First-principles data

Task: estimate the r²SCAN result for tetragonal CCoHo (P4₂/mmc) (remark: 4f levels left out).
Answer: computed energy band gap 0.00 eV

Task: estimate the r²SCAN result for rhombohedral AlFe₃Sc₂ (R3̄m).
Answer: formation enthalpy -0.25 eV/atom

Q: What does r2SCAN+rVV10 give for a (001)-oriented triclinic As₂ClFGe₂S₆ surface (P1̄)?
A: The IE (semilocal DFT) is 7.04 eV and the χ (semilocal DFT) is 4.70 eV.

Q: What does r2SCAN+rVV10 give for NiAs-type platinum monobismuthide?
A: The bulk modulus K is 125 GPa.